First-principles data

With r2SCAN, we obtain for Sr2CaO2ClBr in I4mm (remark: doubtful) a hole effective mass (harmonic mean over directions) of 1.033 m_e.
Calculations on tetragonal ordered In<sub>0.2</sub>Al<sub>0.8</sub>Sb<sub>0.6</sub>As<sub>0.4</sub> in I-4m2 with r2SCAN+D3(BJ) yield a hole effective mass (harmonic mean over directions) of 0.202 m_e.